First-principles data

Calculations on a (0001) film of Li (about 15 Å thick, with Ag for the outermost Li) with r²SCAN yield a density of states within about 0.2 eV of the Fermi energy of 0.356 states/eV per atom.
With GGA-PBEsol, we obtain for V(Bi)⁰ in BiGeNaTe3 in P3m1 (24-atom cell, chemical potentials of the pure elements) an E_f of 2.37 eV.
Calculations on O(i)⁰ in Ag2GeSn3Te6 in P-1 (supercell of 36 atoms) with HISS yield a density of states within about 0.4 eV of the Fermi energy of 0.275 states/eV per atom.
With r²SCAN, we obtain for Pd3Sn4 in R-3m a mean atomic volume of 21.2 Å^3/atom.